Compound, Symmetry, System, Theory, N(E) within ~0.4 eV of EF [states/eV per atom], E(ε) − E(0) [meV atom⁻¹], Uniaxial normal stress (compression negative) [GPa]
Mg-Cu compound Mg2Cu, "P6222, No. 180", "+2% uniaxial strain along [1-100], other dimensions held", DFT (PBEsol), 0.332, 1.794, 1.799